Computed values

- a parallel bilayer of H-MoTe2 in AbA AbA stacking, under a vertical pressure of 1 GPa, sites lettered from the bottom, anions in capitals: HSE06-D3(BJ) on r2SCAN+rVV10 geometries (remark: not checked against measurements; sensitive to the layer spacing, which this method didn't relax) energy (enthalpy) relative to AbA BcB stacking 233.84 meV per unit cell
- amorphous InGaZnO<sub>4</sub> with an O vacancy, quenched at a rate of 270 K/ps, averaged over samples: HISS + transition-state theory with r2SCAN prefactors (remark: a learned potential made the glass; not checked against measurements) activation energy of the defect's diffusivity (charge +2, 100 to 400 °C) 1.56 eV
- wurtzite ZnO with Li on 16.7% of the cation sites and Y on 16.7% of the cation sites, stress-free, one quasi-random Zn32Li8Y8O48 cell: r2SCAN+rVV10 (remark: not checked against measurements) electromechanical coupling kt² 14.0 %
- β-Si<sub>3</sub>N<sub>4</sub>(0001) surface with 6.0 NH<sub>2</sub> and 6.0 NH groups per nm², Cl atom (in Cl3H3MoN2; bonded to Mo; one of 3 alike) of the adsorbed product of the step N-MoCl4* + N2H4 → N-MoCl3(NHNH2)* + HCl (earlier: MoCl5 binds at N-H and loses Cl as HCl), surface concentration Γ = 0.67 nm⁻²: PBEsol ΔSCF on r2SCAN+rVV10 geometries (remark: not checked against measurements; the product may have lower forms) core-level Cl 2p3/2 binding-energy shift (relative to Cl bonded to H in gaseous HCl) -5.39 eV